First-principles data

1. β-Si$_3$N$_4$(0001) surface with 6.0 NH$_2$ and 6.0 NH groups per nm², surface N atom (bonded to H and Si, and to Sb of the adsorbate; accepting an H bond from N, donating an H bond to N; level with the adsorbate-free surface's top heavy atom) beside the adsorbed product of the step N-H* + Sb(NMe2)3 → N-Sb(NMe2)2* + HNMe2, adsorbed at an areal density of 0.67/nm²: r2SCAN on r2SCAN+rVV10 geometries (remark: the product may have lower forms) Bader charge of N (ground state) -1.75 e
2. h-BN in P63/mmc, N on B's site, at the measured lattice, charge +2, atom: N with 3 N at 1.35 Å, part of the defect: DFT-r2SCAN Bader charge of N (ground state) 0.08 e